[r²SCAN+rVV10] mono-Br-terminated Si(100)-(2×1) (one Br bonded to each dimer atom), etch step (*Si)2(*SiBr)SiBr + H(g) → (*Si)(*SiBr)SiHBr + *Si• (H• breaking the Si-Si back bond), 1.18 nm² cell: d_Si-H (new bond, product) = 1.49 angstrom